Calculated properties

According to RPBE, V_Al-V_Re divacancy in Al-Re compound Al$_{6}$Re [Cmcm] (remark: the same calculation in r2SCAN missed its lab check on diffusion in compounds; a lower path may exist; may depend on the cell's size) has an energy barrier for migration in the a direction, E$_{m}$ of 3.44 eV, a diffusion activation energy Q along the a axis, defect formation plus migration, stoichiometric composition at 300 °C of 5.14 eV, an a-direction migration barrier E$_{m}$ (reference: lowest metastable intermediate on the path) of 2.92 eV, a migration energy E$_{m}$ (∥ b) of 3.44 eV, an activation energy for diffusion along b (formation + migration), stoichiometric crystal at 300 °C of 5.14 eV and an E$_{m}$ (∥ b) from the lowest metastable minimum on the path of 2.92 eV. At the DD-RSH-CAM level, interstitial P in lead zirconium titanium oxide Pb$_{2}$ZrTiO$_{6}$ [R3m] (remark: a lower state may be missing; this method missed its lab check) shows a q$_{max}$ (stable charge states) of 5 e. At the rev-vdW-DF2 level, the (311) surface of PtAl2 [Fm-3m] (outer planes as cut: Al/Pt/Al/Al at depths of 0.0/0.4/0.9/1.8 Å) (remark: not checked against measurements; the surface reconstructs far from this termination) shows an E$_{surf}$ of 1.6 J/m². At the CCSD(T) with measured sublimation enthalpies and rev-vdW-DF2's formation energy of the solid level, the reaction Ni(tmeda)Cl2(g) + 2 SiH4(g) → NiSi(s) + tmeda(g) + SiCl2(g) + 4 H2(g) (tmeda: tetramethylethylenediamine) shows a Δ$_{r}$H(298 K) of 0.15 eV.